DFT-r2SCAN predicts that a free-standing [0001] NW (diameter 1.02 nm) of trigonal Ta2N (ditantalum nitride) (P-3m1) (30 atoms per unit cell, composition Ta20N10) (remark: magnetic here, unlike the bulk, perhaps spuriously; functionals differ widely on its moments) has a largest atomic magnetic moment of 0.22 μB, a lowest atomic magnetic moment (negative if opposed to the largest) of -0.17 μB and a net sum of the atomic magnetic moments (per 30-atom cell) of 1.18 μB.

DFT-r2SCAN gives a suspended (10-10)-oriented film, 1.78 nm in thickness, of hexagonal Ti (titanium) (P63/mmc) (atomic layers: 14, termination: Ti (both surfaces), as-cut outer layer spacing: 0.85 Å) (remark: magnetic here, unlike the bulk, perhaps spuriously; functionals differ widely on its moments; the density wasn't fully converged; its bands differ slightly from the self-consistent ones) a largest atomic magnetic moment of 1.04 μB, a lowest atomic magnetic moment (negative if opposed to the largest) of -0.19 μB and a net sum of the atomic magnetic moments (per 14-atom cell) of 2.30 μB.

RPBE on rescaled r2SCAN geometries gives a suspended (100)-oriented film, 1.83 nm in thickness, of tetragonal TaP (tantalum phosphide) (I41md) (11-atomic-layer-thick film) (remark: functionals differ widely on its moments) a largest atomic magnetic moment of 0.21 μB, a lowest atomic magnetic moment (negative if opposed to the largest) of -0.03 μB and a net sum of the atomic magnetic moments (per 44-atom cell) of 0.42 μB.

DFT-r2SCAN predicts that cleavage through a sheet of Pb on Ru sites in the (0001) plane of Ru (P63/mmc) (3.95 Pb per nm² or 1 per 4 primitive cells of the plane, neutral cell, cut between atomic planes 2.13 Å apart) (remark: r2SCAN probably overstates the clean faces' magnetism) has a largest atomic magnetic moment (at a rigid opening of 0.45 Å) of 0.49 μB, a largest atomic magnetic moment (at a rigid opening of 0.52 Å) of 0.54 μB, a largest atomic magnetic moment (at a rigid opening of 0.65 Å) of 0.61 μB, a largest atomic magnetic moment (at a rigid opening of 0.9 Å) of 0.69 μB, a largest atomic magnetic moment (at a rigid opening of 1.4 Å) of 0.76 μB and a largest atomic magnetic moment (at a rigid opening of 2.2 Å) of 0.75 μB.

DFT-r2SCAN gives a free-standing [0001] NW (diameter 0.74 nm) of hexagonal Re (rhenium) (P63/mmc) (13 atoms per period) (remark: magnetic here, unlike the bulk, perhaps spuriously) a largest atomic magnetic moment of 0.26 μB, a lowest atomic magnetic moment (negative if opposed to the largest) of -0.17 μB and a net sum of the atomic magnetic moments (per 13-atom cell) of 1.42 μB.

PBEsol on rescaled r2SCAN geometries predicts that a suspended (110)-oriented film, 0.21 nm in thickness, of cubic Al1 Os1 (Pm-3m) (thickness of 1 atomic plane) (remark: the relaxation wasn't fully converged) has a largest atomic magnetic moment of 1.16 μB, a lowest atomic magnetic moment (negative if opposed to the largest) of -0.02 μB and a net sum of the atomic magnetic moments (per 2-atom cell) of 1.14 μB.

PBEsol on rescaled r2SCAN geometries predicts that a suspended (111)-oriented film, 1.24 nm in thickness, of cubic Cu (copper) (Fm-3m) (6 atomic layers thick, top surface covered by an ordered chlorine overlayer at 9 atoms nm⁻²) has a largest atomic magnetic moment of 0.00 μB.

RPBE on rescaled PBEsol geometries predicts that a free-standing [110] NW (diameter 0.61 nm) of cubic Ni (nickel) (Fm-3m) (7 atoms per period) has a largest atomic magnetic moment of 0.79 μB, a lowest atomic magnetic moment (negative if opposed to the largest) of 0.78 μB and a net sum of the atomic magnetic moments (per 7-atom cell) of 5.49 μB.

DFT-r2SCAN predicts that brittle cleavage parallel to the (100) crystallographic plane of cubic BP (boron phosphide) (F-43m) (cleavage between adjacent P and B planes spaced 1.13 Å apart) (remark: may depend on the slab's thickness) has a largest atomic magnetic moment (rigidly separated, far apart) of 0.56 μB.

PBEsol on rescaled r2SCAN geometries predicts that a free-standing [100] NW (diameter 0.75 nm) of tetragonal Al3 Os2 (I4/mmm) (10 atoms per unit cell, composition Al6Os4) (remark: functionals differ widely on its moments) has a largest atomic magnetic moment of 0.10 μB, a lowest atomic magnetic moment (negative if opposed to the largest) of -0.04 μB and a net sum of the atomic magnetic moments (per 10-atom cell) of 0.13 μB.

PBEsol on rescaled r2SCAN geometries gives a free-standing [110] NW (diameter 0.42 nm) of cubic TaC (tantalum carbide) (Fm-3m) (4 atoms per unit cell, composition Ta2C2) a largest atomic magnetic moment of 0.45 μB, a lowest atomic magnetic moment (negative if opposed to the largest) of -0.04 μB and a net sum of the atomic magnetic moments (per 4-atom cell) of 0.82 μB.

RPBE on rescaled r2SCAN geometries gives a free-standing [0001] NW (diameter 1.18 nm) of hexagonal MoP (molybdenum phosphide) (P-6m2) (24 atoms per unit cell, composition Mo12P12) (remark: functionals differ widely on its moments) a largest atomic magnetic moment of 0.26 μB, a lowest atomic magnetic moment (negative if opposed to the largest) of -0.26 μB and a net sum of the atomic magnetic moments (per 24-atom cell) of 0.00 μB.

DFT-r2SCAN gives a suspended (101)-oriented film, 0.44 nm in thickness, of tetragonal Al3Zr (zirconium trialuminide) (I4/mmm) (D0₂₃, 9 atomic layers, symmetric Al termination, cleaved 0.49 Å above the next Al plane) (remark: the relaxation wasn't fully converged; magnetic here, unlike the bulk, perhaps spuriously; functionals differ widely on its moments) a largest atomic magnetic moment of 0.12 μB, a lowest atomic magnetic moment (negative if opposed to the largest) of 0.00 μB and a net sum of the atomic magnetic moments (per 9-atom cell) of 0.30 μB.

DFT-r2SCAN gives a free-standing [2-1-10] NW (diameter 0.59 nm) of hexagonal NbSi2 (niobium disilicide) (P6222) (9 atoms per unit cell, composition Nb3Si6) (remark: partly reconstructed from the ideal cut; magnetic here, unlike the bulk, perhaps spuriously; functionals differ widely on its moments; another spin state competes) a largest atomic magnetic moment of 0.15 μB, a lowest atomic magnetic moment (negative if opposed to the largest) of -0.04 μB and a net sum of the atomic magnetic moments (per 9-atom cell) of 0.26 μB.

PBEsol on rescaled r2SCAN geometries gives a free-standing [100] NW (diameter 0.47 nm) of orthorhombic Ni2Si (dinickel silicide) (Pnma) (8 atoms per unit cell, composition Ni5Si3) (remark: functionals differ widely on its moments) a largest atomic magnetic moment of 0.21 μB, a lowest atomic magnetic moment (negative if opposed to the largest) of 0.00 μB and a net sum of the atomic magnetic moments (per 8-atom cell) of 0.43 μB.

DFT-r2SCAN gives a free-standing [100] NW (diameter 0.93 nm) of orthorhombic ZrSi2 (zirconium disilicide) (Cmcm) (15 atoms per unit cell, composition Zr5Si10) (remark: partly reconstructed from the ideal cut; magnetic here, unlike the bulk, perhaps spuriously; its moments gain little, and may vanish with more k-points) a largest atomic magnetic moment of 0.20 μB, a lowest atomic magnetic moment (negative if opposed to the largest) of -0.01 μB and a net sum of the atomic magnetic moments (per 15-atom cell) of 0.56 μB.

DFT-r2SCAN gives a suspended (100)-oriented film, 0.21 nm in thickness, of tetragonal W2N (ditungsten nitride) (I41/amd) (thickness of 1 atomic plane) (remark: magnetic here, unlike the bulk, perhaps spuriously) a largest atomic magnetic moment of 1.55 μB, a lowest atomic magnetic moment (negative if opposed to the largest) of -1.55 μB and a net sum of the atomic magnetic moments (per 6-atom cell) of 0.00 μB.

RPBE on rescaled r2SCAN geometries gives a free-standing 0.74 nm diameter [111] nanowire of Mo3Al (Pm-3n) (24 atoms per repeat, as Al6Mo18) (remark: functionals differ widely on its moments) a largest atomic magnetic moment of 0.00 μB.

DFT-r2SCAN predicts that brittle cleavage parallel to the (210) crystallographic plane of cubic CoSi2 (cobalt disilicide) (Fm-3m) (fluorite phase, cleavage between atomic layers spaced by 0.59 Å, one face ending in cobalt and the other in silicon) (remark: r2SCAN probably overstates the clean faces' magnetism) has a largest atomic magnetic moment (at a rigid opening of 1.9 Å) of 0.62 μB, a largest atomic magnetic moment (at a rigid opening of 2.6 Å) of 0.87 μB, a largest atomic magnetic moment (at a rigid opening of 3.6 Å) of 0.84 μB and a largest atomic magnetic moment (rigidly separated, far apart) of 0.83 μB.